Compound  Symmetry  Case  Method  Average transverse strain [%]
SrMg2N2  P-3m1  -1.6% uniaxial strain along [11-20]  GGA-PBEsol  0.371
hexagonal MoP  -  +0.8% [0001] uniaxial strain  GGA-PBEsol  -0.261
Sc2AlN3  I4/mmm  +3% uniaxial strain along [001]  GGA-PBEsol  -0.690
tetragonal SrC2  I4/mmm  +2% [110] uniaxial strain  r²SCAN  -0.240
AuLaGe  P63mc  -0.8% [0001] uniaxial strain  r²SCAN  0.202
Mg3Sb2  P-3m1  -2% [11-20] uniaxial strain  r²SCAN  0.700
zincite (ZnO)  -  -2% [0001] uniaxial strain  GGA-PBEsol  0.679
wurtzite AlN  P63mc  -1.5% [11-20] uniaxial strain  GGA-PBEsol  0.375